Simulation summary

the gas-phase oxidative addition Ir(acac)(CO)2 + SiH2Cl2 → IrH(SiHCl2)(acac)(CO)2, acac: acetylacetonate | transition-state theory with Eckart tunneling on r²SCAN-D4//ωB97X-D3(BJ) (remark: the same calculation in ωB97M-V missed its lab check on rates; may be far slower at low pressure) | log10 rate constant (cm3 molecule-1 s-1, 100 °C, high-P limit): -21.3 | log10 rate constant (cm3 molecule-1 s-1, 200 °C, high-P limit): -20.0 | log10 rate constant (cm3 molecule-1 s-1, 300 °C, high-P limit): -19.2 | log10 rate constant (cm3 molecule-1 s-1, 400 °C, high-P limit): -18.5
gas-phase reaction SiCl(CH3)3 + SiF(OH)(OSiH3)2 → Si(CH3)3(OSiF(OSiH3)2) + HCl, second reactant: a molecular model of a silanol beside a fluoride; surface modeled: silica | transition-state theory with Eckart tunneling on r²SCAN-D4//ωB97X-D3(BJ) (remark: not checked against measurements) | log10 rate constant (cm3 molecule-1 s-1, 100 °C, high-P limit): -31.9 | log10 rate constant (cm3 molecule-1 s-1, 200 °C, high-P limit): -28.7 | log10 rate constant (cm3 molecule-1 s-1, 300 °C, high-P limit): -26.6 | log10 rate constant (cm3 molecule-1 s-1, 400 °C, high-P limit): -25.1
gas-phase oxidative addition of H₂ to RhCl₃ to form RhH₂Cl₃ | transition-state theory with Eckart tunneling on PW6B95-D3(BJ)//ωB97X-D3(BJ) (remark: the same calculation in ωB97M-V missed its lab check on rates; a ground state's spin is unsure; one step's saddle wasn't found in DFT; a far lower saddle may exist; may be far slower at low pressure; another path may be far faster) | log10 rate constant (cm3 molecule-1 s-1, 100 °C, high-P limit): -14.2 | log10 rate constant (cm3 molecule-1 s-1, 200 °C, high-P limit): -13.7 | log10 rate constant (cm3 molecule-1 s-1, 300 °C, high-P limit): -13.3 | log10 rate constant (cm3 molecule-1 s-1, 400 °C, high-P limit): -13.0
the gas-phase ligand exchange ZrF4 + Si2H6 → ZrHF3 + SiH3SiH2F | transition-state theory with Eckart tunneling on PW6B95-D3(BJ)//ωB97X-D3(BJ) (remark: not checked against measurements) | log10 rate constant (cm3 molecule-1 s-1, 100 °C, high-P limit): -26.5 | log10 rate constant (cm3 molecule-1 s-1, 200 °C, high-P limit): -23.8 | log10 rate constant (cm3 molecule-1 s-1, 300 °C, high-P limit): -22.1 | log10 rate constant (cm3 molecule-1 s-1, 400 °C, high-P limit): -20.9
the gas-phase abstraction Ru(CH2CHCHCH2)(PhEt) + H → Ru(cyclo[C(CH2CH2)CHCHCHCHCH])(CH2CHCHCH2) + H2, PhEt: ethylbenzene | transition-state theory with Eckart tunneling on r²SCAN-D4//ωB97X-D3(BJ) (remark: not checked against measurements) | log10 rate constant (cm3 molecule-1 s-1, 100 °C, high-P limit): -12.8 | log10 rate constant (cm3 molecule-1 s-1, 200 °C, high-P limit): -12.5 | log10 rate constant (cm3 molecule-1 s-1, 300 °C, high-P limit): -12.2 | log10 rate constant (cm3 molecule-1 s-1, 400 °C, high-P limit): -12.0
gas-phase reaction SiCl(CH3)3 + cyclo[OSiH2OSiH2OSiH2] → Si(CH3)3(OSiH2OSiH2OSiH2Cl), second reactant: a molecular model of a siloxane ring of three Si; surface modeled: silica | transition-state theory with Eckart tunneling on PW6B95-D3(BJ)//ωB97X-D3(BJ) (remark: not checked against measurements; part of the path wasn't followed, so the barrier may be higher) | log10 rate constant (cm3 molecule-1 s-1, 100 °C, high-P limit): -34.8 | log10 rate constant (cm3 molecule-1 s-1, 200 °C, high-P limit): -30.7 | log10 rate constant (cm3 molecule-1 s-1, 300 °C, high-P limit): -27.9 | log10 rate constant (cm3 molecule-1 s-1, 400 °C, high-P limit): -26.0
gas-phase silylation InCp + SiH4 → In(SiH3) + CpH | transition-state theory with Eckart tunneling on CCSD(T)//ωB97X-D3(BJ) (remark: not checked against measurements; its basis overbinds saddles with such heavy atoms, so the barrier is probably too low) | log10 rate constant (cm3 molecule-1 s-1, 100 °C, high-P limit): -41.5 | log10 rate constant (cm3 molecule-1 s-1, 200 °C, high-P limit): -35.3 | log10 rate constant (cm3 molecule-1 s-1, 300 °C, high-P limit): -31.2 | log10 rate constant (cm3 molecule-1 s-1, 400 °C, high-P limit): -28.3
gas-phase reaction HfCpCl3 + Si(OCH3)(OSiH3)3 → Hf(OSi(OSiH3)3)Cl3 + cyclo[CH(CH3)CHCHCHCH], second reactant: a molecular model of a methoxy group; surface modeled: silica | transition-state theory with Eckart tunneling on PBE0-D3(BJ)//ωB97X-D3(BJ) (remark: not checked against measurements; another of the model's groups binds in the highest saddle, which may lie too low) | log10 rate constant (cm3 molecule-1 s-1, 100 °C, high-P limit): -52.0 | log10 rate constant (cm3 molecule-1 s-1, 200 °C, high-P limit): -44.8 | log10 rate constant (cm3 molecule-1 s-1, 300 °C, high-P limit): -40.0 | log10 rate constant (cm3 molecule-1 s-1, 400 °C, high-P limit): -36.6
gas-phase ligand exchange Cu(dmap)2 + AlH3 → CuH(dmap) + AlH2(dmap), dmap: 1-dimethylamino-2-propoxide | transition-state theory with Eckart tunneling on r²SCAN-D4//ωB97X-D3(BJ) (remark: not checked against measurements; in ωB97M-V at 300 °C it's limited by collisions, so only an upper bound; overstated, as the saddle lies below the reactants; the pair may be trapped as a complex) | log10 rate constant (cm3 molecule-1 s-1, 100 °C, high-P limit): -9.4 | log10 rate constant (cm3 molecule-1 s-1, 200 °C, high-P limit): -9.3 | log10 rate constant (cm3 molecule-1 s-1, 300 °C, high-P limit): -9.3 | log10 rate constant (cm3 molecule-1 s-1, 400 °C, high-P limit): -9.2
gas-phase reaction RuO4 + HOSiH2OSiH2OH → RuO3(OSiH2OSiH2OH)(OH), second reactant: a molecular model of a pair of neighbouring silanols; surface modeled: silica | transition-state theory with Eckart tunneling on PW6B95-D3(BJ)//ωB97X-D3(BJ) (remark: not checked against measurements; a proton relay through the neighboring OH wasn't searched, and can be far lower) | log10 rate constant (cm3 molecule-1 s-1, 100 °C, high-P limit): -30.3 | log10 rate constant (cm3 molecule-1 s-1, 200 °C, high-P limit): -27.2 | log10 rate constant (cm3 molecule-1 s-1, 300 °C, high-P limit): -25.1 | log10 rate constant (cm3 molecule-1 s-1, 400 °C, high-P limit): -23.6
protonolysis reaction TaF₅(g) + HCOOH(g) → Ta(HCOO)F₄(g) + HF(g) | transition-state theory with Eckart tunneling on PW6B95-D3(BJ)//ωB97X-D3(BJ) (remark: the same calculation in ωB97M-V missed its lab check on rates; overstated, as the saddle lies below the reactants) | log10 rate constant (cm3 molecule-1 s-1, 100 °C, high-P limit): -14.2 | log10 rate constant (cm3 molecule-1 s-1, 200 °C, high-P limit): -14.3 | log10 rate constant (cm3 molecule-1 s-1, 300 °C, high-P limit): -14.3 | log10 rate constant (cm3 molecule-1 s-1, 400 °C, high-P limit): -14.3
the gas-phase reaction HfCl4 + cyclo[CH2SiH2CH2SiH2] → Hf(CH2SiH2CH2SiH2Cl)Cl3, second reactant: a molecular model of a carbosilane ring of two Si; surface modeled: a low-k organosilicate | transition-state theory with Eckart tunneling on PW6B95-D3(BJ)//ωB97X-D3(BJ) (remark: not checked against measurements; another of the model's groups binds in the highest saddle, which may lie too low) | log10 rate constant (cm3 molecule-1 s-1, 100 °C, high-P limit): -27.2 | log10 rate constant (cm3 molecule-1 s-1, 200 °C, high-P limit): -24.6 | log10 rate constant (cm3 molecule-1 s-1, 300 °C, high-P limit): -22.9 | log10 rate constant (cm3 molecule-1 s-1, 400 °C, high-P limit): -21.6
the gas-phase insertion TiCpCl3 + SiCl2 → Ti(SiCl3)CpCl2 | transition-state theory with Eckart tunneling on r²SCAN-D4//ωB97X-D3(BJ) (remark: the same calculation in ωB97M-V missed its lab check on rates; overstated, as the saddle lies below the reactants; may be far slower at low pressure) | log10 rate constant (cm3 molecule-1 s-1, 100 °C, high-P limit): -14.1 | log10 rate constant (cm3 molecule-1 s-1, 200 °C, high-P limit): -14.6 | log10 rate constant (cm3 molecule-1 s-1, 300 °C, high-P limit): -14.8 | log10 rate constant (cm3 molecule-1 s-1, 400 °C, high-P limit): -15.0
exchange reaction MoCl₅(g) + SiH₂I₂(g) → MoCl₄I(g) + SiH₂ClI(g) | transition-state theory with Eckart tunneling on PBE0-D3(BJ)//ωB97X-D3(BJ) (remark: not checked against measurements) | log10 rate constant (cm3 molecule-1 s-1, 100 °C, high-P limit): -23.2 | log10 rate constant (cm3 molecule-1 s-1, 200 °C, high-P limit): -21.7 | log10 rate constant (cm3 molecule-1 s-1, 300 °C, high-P limit): -20.6 | log10 rate constant (cm3 molecule-1 s-1, 400 °C, high-P limit): -19.9
gas-phase reaction Si(CH3)3(N(CH3)2) + B(OH)(OSiH3)2 → Si(CH3)3(OB(OSiH3)2) + HN(CH3)2, second reactant: a molecular model of boron's hydroxyl; surface modeled: silica | transition-state theory with Eckart tunneling on PW6B95-D3(BJ)//ωB97X-D3(BJ) (remark: not checked against measurements; part of the path wasn't followed, so the barrier may be higher) | log10 rate constant (cm3 molecule-1 s-1, 100 °C, high-P limit): -22.4 | log10 rate constant (cm3 molecule-1 s-1, 200 °C, high-P limit): -21.2 | log10 rate constant (cm3 molecule-1 s-1, 300 °C, high-P limit): -20.3 | log10 rate constant (cm3 molecule-1 s-1, 400 °C, high-P limit): -19.8
gas-phase abstraction Ir(EtCp)(chd) + H → Ir(cyclo[CH2CHCHCHCHCH])(EtCp) + H2, chd: 1,3-cyclohexadiene | transition-state theory with Eckart tunneling on PW6B95-D3(BJ)//ωB97X-D3(BJ) (remark: not checked against measurements) | log10 rate constant (cm3 molecule-1 s-1, 100 °C, high-P limit): -12.1 | log10 rate constant (cm3 molecule-1 s-1, 200 °C, high-P limit): -11.8 | log10 rate constant (cm3 molecule-1 s-1, 300 °C, high-P limit): -11.6 | log10 rate constant (cm3 molecule-1 s-1, 400 °C, high-P limit): -11.4
gas-phase oxidative addition of HCl to Ru(CO)₄ to form RuHCl(CO)₄ | transition-state theory with Eckart tunneling on r²SCAN-D4//ωB97X-D3(BJ) (remark: the same calculation in ωB97M-V missed its lab check on rates; part of the path wasn't followed, so the barrier may be higher; overstated, as the saddle lies below the reactants; may be far slower at low pressure) | log10 rate constant (cm3 molecule-1 s-1, 100 °C, high-P limit): -10.5 | log10 rate constant (cm3 molecule-1 s-1, 200 °C, high-P limit): -11.1 | log10 rate constant (cm3 molecule-1 s-1, 300 °C, high-P limit): -11.4 | log10 rate constant (cm3 molecule-1 s-1, 400 °C, high-P limit): -11.7
gas-phase ligand exchange Cu(Me-amd) + AlH3 → CuH + AlH2(Me-amd), Me-amd: N,N'-dimethylacetamidinate | transition-state theory with Eckart tunneling on ωB97M-V//ωB97X-D3(BJ) (remark: not checked against measurements; in ωB97M-V at 300 °C it's limited by collisions, so only an upper bound; overstated, as the saddle lies below the reactants; the pair may be trapped as a complex) | log10 rate constant (cm3 molecule-1 s-1, 100 °C, high-P limit): -9.4 | log10 rate constant (cm3 molecule-1 s-1, 200 °C, high-P limit): -9.3 | log10 rate constant (cm3 molecule-1 s-1, 300 °C, high-P limit): -9.3 | log10 rate constant (cm3 molecule-1 s-1, 400 °C, high-P limit): -9.2
the gas-phase reaction Al(CH3)3 + Si(NH2)4 → Al(NHSi(NH2)3)(CH3)2 + CH4, second reactant: a molecular model of an amino group; surface modeled: silicon nitride | transition-state theory with Eckart tunneling on r²SCAN-D4//ωB97X-D3(BJ) (remark: not checked against measurements) | log10 rate constant (cm3 molecule-1 s-1, 100 °C, high-P limit): -14.1 | log10 rate constant (cm3 molecule-1 s-1, 200 °C, high-P limit): -14.1 | log10 rate constant (cm3 molecule-1 s-1, 300 °C, high-P limit): -14.2 | log10 rate constant (cm3 molecule-1 s-1, 400 °C, high-P limit): -14.1
exchange reaction TaBr₅(g) + SiH₂Cl₂(g) → TaHBr₄(g) + SiHBrCl₂(g) | transition-state theory with Eckart tunneling on PBE0-D3(BJ)//ωB97X-D3(BJ) (remark: not checked against measurements) | log10 rate constant (cm3 molecule-1 s-1, 100 °C, high-P limit): -23.2 | log10 rate constant (cm3 molecule-1 s-1, 200 °C, high-P limit): -21.5 | log10 rate constant (cm3 molecule-1 s-1, 300 °C, high-P limit): -20.4 | log10 rate constant (cm3 molecule-1 s-1, 400 °C, high-P limit): -19.7
gas-phase protolysis Si(CH3)3(N(CH3)2) + CH3OH → Si(CH3)2(N(CH3)2)(OCH3) + CH4 | transition-state theory with Eckart tunneling on ωB97M-V//ωB97X-D3(BJ) (remark: this method missed its lab check on rates) | log10 rate constant (cm3 molecule-1 s-1, 100 °C, high-P limit): -39.7 | log10 rate constant (cm3 molecule-1 s-1, 200 °C, high-P limit): -34.6 | log10 rate constant (cm3 molecule-1 s-1, 300 °C, high-P limit): -31.2 | log10 rate constant (cm3 molecule-1 s-1, 400 °C, high-P limit): -28.7
gas-phase oxidative addition of NH₃ to CuI to form CuH(NH₂)I | transition-state theory with Eckart tunneling on CCSD(T)//ωB97X-D3(BJ) (remark: the same calculation in ωB97M-V missed its lab check on rates; a large T1 diagnostic; needs a change of spin, so may be far slower; may be far slower at low pressure; the pair may be trapped as a complex; a path in another spin may be far faster; its basis overbinds saddles with such heavy atoms, so the barrier is probably too low) | log10 k (k in cm³ molecule⁻¹ s⁻¹, 100 °C, triplet path, high-pressure limit): -50.9 | log10 k (k in cm³ molecule⁻¹ s⁻¹, 200 °C, triplet path, high-pressure limit): -42.8 | log10 k (k in cm³ molecule⁻¹ s⁻¹, 300 °C, triplet path, high-pressure limit): -37.4 | log10 k (k in cm³ molecule⁻¹ s⁻¹, 400 °C, triplet path, high-pressure limit): -33.5
insertion reaction SnCl₄ + SiF₂ → Sn(SiClF₂)Cl₃ in the gas phase | transition-state theory with Eckart tunneling on CCSD(T)//ωB97X-D3(BJ) (remark: the same calculation in ωB97M-V missed its lab check on rates; may be far slower at low pressure; its basis overbinds saddles with such heavy atoms, so the barrier is probably too low) | log10 rate constant (cm3 molecule-1 s-1, 100 °C, high-P limit): -16.6 | log10 rate constant (cm3 molecule-1 s-1, 200 °C, high-P limit): -16.1 | log10 rate constant (cm3 molecule-1 s-1, 300 °C, high-P limit): -15.7 | log10 rate constant (cm3 molecule-1 s-1, 400 °C, high-P limit): -15.5
the gas-phase ligand exchange WOCl4 + SiH2I2 → WOCl3I + SiH2ClI | transition-state theory with Eckart tunneling on r²SCAN-D4//ωB97X-D3(BJ) (remark: not checked against measurements) | log10 rate constant (cm3 molecule-1 s-1, 100 °C, high-P limit): -27.2 | log10 rate constant (cm3 molecule-1 s-1, 200 °C, high-P limit): -24.7 | log10 rate constant (cm3 molecule-1 s-1, 300 °C, high-P limit): -23.1 | log10 rate constant (cm3 molecule-1 s-1, 400 °C, high-P limit): -21.9